DFT results

Calculations on the (001) surface of diamond-cubic Ge (space group Fd-3m) (14.4 Å film, hydrogen-capped) with PBE yield a surface energy referenced to the bulk and molecular H2 of 0.610 J/m^2.
Calculations on a (11-20) slab of ordered Si0.5Ge0.5 (space group No. 156) (6.0 Å layer with hydrogen surface passivation) with LDA (remark: doubtful: it includes the strain energy of another functional's geometry) yield a surface energy referenced to the bulk and molecular H2 of 0.174 J/m^2.
Calculations on the (110) surface of 3C-SiC (space group F-43m) (7.7 Å film, hydrogen-capped) with PBE yield a surface energy referenced to the bulk and molecular H2 of -0.093 J/m^2.